{"formula": "FeB-type TiSi", "case": "(100) slab, 9.8 Å thick film", "xc": "PBE", "average DOS within approximately ±0.2 eV of the Fermi level [states/eV per atom]": 0.580}
{"formula": "La₂MnFeSi₂", "sg": "P4̄m2", "xc": "PET-OMat-S (machine-learned potential)", "mixing energy relative to LaFeSi and LaMnSi in the P4/nmm structure [meV per atom]": 17.61}
{"formula": "In₄AlP₃As₂", "sg": "R3m", "xc": "PBE", "effective mass of electrons [mₑ]": 0.07}
{"formula": "CsCl-type LiAg", "sg": "Pm-3m", "xc": "r2SCAN", "average DOS within approximately ±0.2 eV of the Fermi level [states/eV per atom]": 0.277, "mean Fermi velocity ⟨v_F⟩ [10⁵ m/s]": 10.75}
{"formula": "Sr2SeS", "sg": "P4/mmm", "xc": "MS2", "average volume per atom [Å^3/atom]": 29.1}
{"formula": "LiNbO3-type LiTaO₃", "case": "neutral tantalum antisite on the lithium site, cell size N_atoms = 40", "xc": "PBEsol", "total magnetic moment per cell [Bohr magnetons]": 2}
{"formula": "Sr₄PdPb", "sg": "Pmn2₁", "case": "(100) slab, 8.0 Å thick film", "xc": "PBE", "specific surface energy [J m-2]": 0.41}
{"formula": "NiSi2", "sg": "Fm-3m", "case": "(111) surface, 15.6 Å film", "xc": "LDA", "work function φ [eV]": 4.77, "measured": "NiSi2 (Fm-3m): work function 5.03 eV"}
{"formula": "NiCu", "sg": "P6̄m2", "xc": "LDA", "average DOS within approximately ±0.2 eV of the Fermi level [states/eV per atom]": 0.854, "mean Fermi velocity ⟨v_F⟩ [10⁵ m/s]": 3.378, "largest on-site spin moment [Bohr magnetons]": 0.000}
{"formula": "AlCo₃", "sg": "Pm3̄m", "xc": "MS2", "average DOS within approximately ±0.4 eV of the Fermi level [states/eV per atom]": 0.495, "spin polarization ratio near the Fermi energy [%]": -37.28, "largest on-site spin moment [Bohr magnetons]": 1.370}
{"formula": "NbRuCoAl", "sg": "P4mm", "xc": "PBE", "average DOS within approximately ±0.2 eV of the Fermi level [states/eV per atom]": 0.717, "mean Fermi velocity ⟨v_F⟩ [10⁵ m/s]": 2.931}
{"formula": "HfNbCN", "sg": "R3m", "case": "zirconium replacing hafnium, substituted fraction x = 1/7", "xc": "LDA", "a [Å]": 3.150, "cell length c [Å]": 15.52, "average of the 6 shortest interatomic distances from the doping site [Å]": 2.261, "relative change in volume per atom [%]": 0.305}
{"formula": "GeSc2Te4", "sg": "I-4m2", "case": "(100) surface, 8.9 Å film", "xc": "PBE", "electron affinity χ [eV]": 4.16}
{"formula": "BaPb₃", "sg": "R3̄m", "case": "(0001) slab, 14.2 Å thick film", "xc": "r2SCAN", "work function φ [eV]": 3.14}
{"formula": "SnSSe", "sg": "Cm", "case": "2D sheet, 1L", "xc": "vdW-DF-C09", "cleaving energy [J m-2]": 0.41}
{"formula": "Pb3Se2Te", "sg": "Immm", "xc": "SevenNet-l3i5 (machine-learned potential)", "average volume per atom [Å^3/atom]": 31.8}
{"formula": "FeCoTe₂", "sg": "Imm2", "case": "(100) slab, 7.9 Å thick film", "xc": "PBEsol", "work function φ [eV]": 4.58}
{"formula": "Ga4AlP5", "sg": "R3m", "case": "(11-20) surface, 3.8 Å film", "xc": "revPBE", "valence band maximum below the vacuum level [eV]": 5.41}
{"formula": "Cd₃CoSe₃S", "sg": "Amm2", "xc": "optB88-vdW", "total magnetic moment per atom [Bohr magnetons per atom]": 0.38}
{"formula": "Au2CuSn3", "sg": "P-3m1", "xc": "PBEsol", "formation energy per atom [eV atom⁻¹]": -0.18}
{"formula": "PtPdSi", "sg": "Amm2", "case": "neutral palladium antisite on the platinum site (4-fold site), cell size N_atoms = 36", "xc": "r2SCAN+rVV10", "average DOS within approximately ±0.4 eV of the Fermi level [states/eV per atom]": 0.193}
{"formula": "ordered W₀.₅Mo₀.₅Al₅", "sg": "P312", "case": "zinc replacing aluminum (site 2 of 5), substituted fraction x = 1/30", "xc": "PBE", "average DOS within approximately ±0.4 eV of the Fermi level [states/eV per atom]": 0.206}
{"formula": "Al₆PAs₅", "sg": "Pm", "case": "zinc replacing aluminum (site 5 of 6), substituted fraction x = 1/12", "xc": "PBEsol", "energy of substitution [eV]": 1.28}
{"formula": "GaSb", "sg": "I4̄m2", "case": "(100) slab, 10.9 Å thick film", "xc": "PBEsol", "work function φ [eV]": 4.44, "measured": "GaSb (F-43m): work function 4 eV (single crystal, (100) face, p-type)"}